{"compound": "bare Mo(110)", "system": "C atom (bonded to 2 H and 2 C) of intact adsorbed Si(nPr)(OMe)3, coverage 0.65 per nm²", "method": "r²SCAN on r²SCAN+rVV10 geometries", "remark": "at best metastable, as a reacted form is lower", "Bader atomic charge q(C) in the electronic ground state [e]": 0.05}
{"compound": "α-cristobalite SiO2(101) with 2.4 OSiMe3 and 2.4 OH per nm²", "system": "reaction O-H* + InMe3 → O-InMe2* + CH4 (first ligand exchange), 1.63 nm² cell", "method": "HSE06-D3(BJ)//r²SCAN+rVV10", "remark": "r2SCAN+rVV10 missed its lab check on barriers", "transition-state energy above the adsorbed reactants [eV]": 0.76, "barrier height measured from the separated reactants [eV]": 0.07, "ΔE‡_rev (adsorbed products → TS) [eV]": 1.43, "maximum rise in energy from any state to a later one on the full reaction and desorption profile [eV]": 0.76}
{"compound": "amorphous 2:3:1 indium-gallium-zinc oxide", "system": "O atom (bonded to 2 In and 1 Ga at 1.81 to 2.18 Å), defect-free, melt-quenched sample 8", "method": "r2SCAN meta-GGA", "remark": "such values missed their lab check; a learned potential made the glass", "¹⁷O quadrupole coupling constant (C_Q) [MHz]": 5.52, "electric-field-gradient (EFG) asymmetry η": 0.31}
{"compound": "HfO2 on Si(110) with an interfacial SiO2 layer", "system": "O atom (bonded to 1 Si at 1.62 Å and 1 Hf at 2.06 Å with an angle of 137°; 2.1 Å from the defect's centre; 0.3 Å into the amorphous HfO2 from the SiO2/HfO2 interface nearest the channel's upper face) at an O vacancy (charge +2; 0.9 Å into the amorphous HfO2 from the SiO2/HfO2 interface nearest the channel's upper face) in a stack", "method": "r²SCAN ΔSCF on HSE06 geometries", "remark": "atoms' shifts narrowly missed their lab check; one small model of the interface; includes a wider rearrangement of the stack; a final state kept from drawing electrons into an empty level; includes this model's interface dipole", "O 1s core-level shift relative to the mean binding energy inside the defect-free amorphous SiO2 on the channel's upper face [eV]": -0.82}
{"compound": "silicon vacancy close to the Si(111)/SiO2 interface", "system": "depth 1.5 Å in Si (interface 2), site coordinated by 4 Si", "method": "HSE06 hybrid DFT", "remark": "one site in one model; the defect moves or rebonds away from this site; includes a wider rearrangement of the stack; this method missed its lab check", "effective correlation energy U_eff at charge state +1 [eV]": 0.28}
{"compound": "single S atom adsorbed on Rh(110)", "method": "DFT (PBEsol)", "nearest-neighbour distance to Rh at the saddle point for the most facile hop [Å]": 2.20, "elevation above the unadsorbed surface's outermost atom at the activated state of the easiest hop [Å]": 0.87, "net atomic charge from Bader analysis at the saddle of the easiest hop [e]": -0.29, "absolute Hirshfeld spin moment of the adatom at the saddle point of the easiest hop [μ_B]": 0.00}
{"compound": "short-circuited metal-insulator-metal stack (metal: Mo(110), insulator: wurtzite Al0.67Sc0.33N(0001))", "system": "8 cation planes thick, ordered alloy with zigzag chains of the rarer cation, bcc Mo strained to fit the film, abrupt single-domain model, with Ta in place of the metal of the electrode's first plane at its top interface, polarized toward the top interface", "method": "r²SCAN+rVV10", "remark": "the same calculation in HSE06 missed its lab check", "electron SBH at the interface on the tail side of the polarization vector [eV]": 1.06, "EC − EF at the interface that the polarisation points towards [eV]": 1.47, "Schottky barrier for holes ΦBp (P away from the contact) [eV]": 2.29, "hole Schottky barrier height with polarization pointing toward the interface [eV]": 1.88}
{"compound": "Co(0001) (clean surface)", "system": "intact adsorbed thiophene, 1.19 nm⁻² coverage", "method": "r²SCAN on r²SCAN+rVV10 geometries", "remark": "at best metastable, as a reacted form is lower", "work function (WF) of the surface with the adsorbed species [eV]": 3.84}
{"compound": "hydroxylated m-HfO2(001) slab with 7.6 bridge-bonded OH per nm² of surface", "system": "surface Hf atom (bonded to 6 O, and to Cl of the adsorbate; 1.1 Å below the adsorbate-free surface's top heavy atom) beside the adsorbed product of the step O-H* + O-HfCl3* → (O)2HfCl2* + HCl (earlier: HfCl4 binds at O-H and loses Cl as HCl), 0.95 nm⁻² coverage", "method": "HSE06 ΔSCF on r²SCAN+rVV10 geometries", "remark": "its lab check passed, but had no case like this; its calibration, in a metal, may not carry over; the product may have lower forms; less sure for a transition metal in a compound", "Hf 4f7/2 core-level binding energy (CLBE, from the surface's pre-adsorption vacuum level, aligned to one measured peak) [eV]": 21.88}
{"compound": "amorphous HfSiO4 with one added Mn atom", "system": "+3 charge state, Fermi level at the middle of the gap, averaged over supercells using the most stable site in each", "method": "HSE06 on r²SCAN geometries", "remark": "not checked against measurements; a learned potential made the glass", "solution energy with a gas-phase Mn atom as reference [eV]": -2.27}
{"compound": "NiAl", "space_group": "Pm-3m", "system": "randomly placed interstitial C atoms, 2.8 per 100 lattice sites, begun on the site that a DFT search chose", "method": "LDA on PBEsol geometries", "remark": "the interstitials may not be on their most stable site; many interstitials left their starting site", "ΔE per interstitial, started instead from the MLIP-selected site [eV]": 0.00}
{"compound": "a 5-atom Al cluster on monolayer MoTe2", "system": "lowest flat-lying form", "method": "r²SCAN+rVV10", "shortest Al-Al bond length in the cluster [Å]": 2.59, "shortest distance to a surface Te atom [Å]": 2.74, "overall charge state of the cluster from Bader charge analysis [e]": 1.09, "net spin magnetisation of the cluster by Hirshfeld partitioning [μ_B]": 0.4, "adhesion energy relative to the free cluster frozen in its supported geometry (positive = bound) [eV]": 1.93}
{"compound": "Ru(cymene)(chd) adsorbed on Ru(10-15) precovered with 5.9 NH per nm²", "system": "1.69 nm² cell, chd: 1,3-cyclohexadiene, cymene: p-cymene", "method": "rev-vdW-DF2", "remark": "the layer rearranges into a higher form than its reference, and a lower one may exist; an adsorbate's ring lies on the surface, and has nearly left its metal; an adsorbed state may be short-lived; the search may have missed a lower arrangement of the layer", "net QTAIM charge on the adsorbate [e]": -0.81, "change in work function due to adsorption [eV]": -0.33, "highest adsorbate normal-mode frequency (harmonic approximation) [cm-1]": 3056}
{"compound": "gaseous chlorodimethylindium (InMe2Cl)", "system": "Cl atom (bonded to In), free molecule", "method": "all-electron r²SCAN ΔSCF on r²SCAN+rVV10 geometries", "remark": "its lab check passed, but lacked some of these elements", "chemical shift ΔEb of the chlorine 2p3/2 binding energy relative to chlorine bonded to hydrogen in HCl vapour [eV]": -3.12}
{"compound": "AsGa", "system": "boron interstitial, charge state -1", "method": "HSE06 hybrid DFT", "remark": "from a small supercell, whose images affect the defect strongly", "B self-force constant along the softest principal axis [eV/Å²]": 11.7, "intermediate principal on-site spring constant k_mid of boron [eV/Å²]": 15.4, "largest eigenvalue of the on-site force-constant matrix of B [eV/Å²]": 16.9}
{"compound": "CH3CH(CH3)NCHCH3 adsorbed on the Al/Cu-terminated (001) surface of η2-CuAl, indexed with b < c < a", "method": "rev-vdW-DF2", "remark": "this method missed its lab check", "adsorption energy, with more negative values meaning stronger binding [eV]": -1.75, "formation energy taking CH4(g), NH3(g) and H2(g) as reference states [eV]": 2.78}
{"compound": "P42/nmc tetragonal ZrO2 containing 6.25% barium and 6.25% molybdenum on the metal sites", "system": "relaxed lattice parameters and positions (zero stress), one Zr28Ba2Mo2O64 SQS, no configurational averaging", "method": "r²SCAN+rVV10", "remark": "this method missed its lab check; the monoclinic phase is strongly distorted", "energy relative to the monoclinic phase [meV per formula unit]": -25.3}
{"compound": "a regular Si-N bond near the interface of nitrided SiO2 on the polar faces of 4H-SiC", "system": "0.3 Å into the amorphous SiO2 from interface 1, the Si face, (0001), of 4H-SiC against nitrided SiO2, total charge 0, reaction: Si-N + HF → Si-F + H-N", "method": "r2SCAN meta-GGA", "remark": "one path at one site in one model; an end point may not be fully relaxed; more than one step, with one saddle converged; the path dips below its start; only H's modes are counted, with one too many at the saddle; not checked against measurements", "ZPE(TS) − ZPE(initial state), H isotope [eV]": 0.047, "forward-barrier shift from zero-point motion with deuterium [eV]": 0.033, "zero-point energy correction to the reverse barrier for hydrogen [eV]": 0.010, "zero-point energy correction to the reverse barrier for deuterium [eV]": 0.007, "ZPE correction to the reaction energy (H) [eV]": 0.037, "reaction-energy shift from zero-point motion for ²H [eV]": 0.026}
{"compound": "amorphous 1:3:6 indium-gallium-zinc oxide", "system": "O atom (bonded to 1 In, 2 Ga and 1 Zn; 2.73 Å from the defect) at an O vacancy (charge +2; the missing O was bonded to 1 Ga and 2 Zn; nearest metals Zn at 2.3 Å, Zn at 2.4 Å, Ga at 2.5 Å, Zn at 2.9 Å and Ga at 3.0 Å)", "method": "r2SCAN meta-GGA", "remark": "such values missed their lab check; a learned potential made the glass", "¹⁷O quadrupole coupling constant (C_Q) [MHz]": 1.78, "electric-field-gradient (EFG) asymmetry η": 0.87}
{"compound": "gaseous RuO(CH3)Cp(CO)", "method": "r²SCAN-D4//ωB97X-D3(BJ)", "remark": "the singlet is spin-contaminated, so the true gap may be twice this", "S–T gap (E_singlet − E_triplet) [kJ/mol]": 8.8}
{"compound": "amorphous In-Ga oxide (In:Ga = 1:5)", "system": "Ga atom (bonded to 4 O; 3.62 Å from the defect) at an O vacancy holding one H (charge -1; as H on metal; the missing O was bonded to 4 Ga; nearest metals Ga at 1.4 Å, Ga at 1.8 Å, Ga at 2.3 Å, Ga at 2.5 Å and Ga at 3.3 Å)", "method": "LAK on r²SCAN geometries", "remark": "such values missed their lab check; a learned potential made the glass; it may ionize in a larger cell; metals trap two of the electrons, and in HSE06 such forms are almost never as stable as charge +1", "⁷¹Ga quadrupolar coupling constant C_Q [MHz]": -21.3}
{"compound": "β-ZrF4(-111)", "system": "reaction Zr* + 4 F* + 4 HI(g) → Zr vacancy + ZrI4(g) + 4 HF(g) at a top Zr atom (originally bonded to 6 F), 1.80 nm² cell", "method": "HSE06-D3(BJ)//r²SCAN+rVV10", "remark": "r2SCAN+rVV10 missed its lab check on which materials etch", "overall energy of reaction per atom etched [eV]": 3.16}
{"compound": "Si2Ti", "space_group": "Cmcm, No. 63", "system": "zinc interstitial", "method": "RPBE on r²SCAN geometries", "remark": "not checked against measurements", "heat of solution of Zn from bulk zinc [eV]": 3.55}
{"compound": "clean cubic TaN(100) in a distorted geometry", "system": "S atom (bonded to 2 H, and to Ta of the surface) of intact adsorbed H2S, 0.65 nm⁻² coverage", "method": "PBEsol ΔSCF on r²SCAN+rVV10 geometries", "remark": "not checked against measurements; the thin slab distorts; the surface is metastable, as it has a lower form; the slab is probably too thin, so it may be 0.4 eV off; at best metastable, as a reacted form is lower", "XPS chemical shift of S 2p3/2 vs. S bonded to 2 H in H2S(g) (adsorbate-free surface work function added) [eV]": -2.31}